PET-MAD-S 1.6 (machine-learned potential) run on Ge4As2BrI [Cm, no. 8] finished: lowest optical phonon at the zone centre (negative if imaginary) = -66.69 cm⁻¹